DFT results

We ran r²SCAN on HSE06 geometries on a Ga_Al-S_N pair in wurtzite AlN (charge 0, spin 1/2, about Cs symmetry, nucleus: N with 3 Al at 1.86 to 1.88 Å and 1 Ga at 1.97 Å, 1.97 Å from the atom with the most spin) and found that its CQ(¹⁴N) is 0.99 MHz and its spin density integrated over the atom's Voronoi cell is 0.068 electrons.